ScTiRh intermetallic in P$\bar{6}$2m; HSE03; calculated E$_{gap}$: 0.00 eV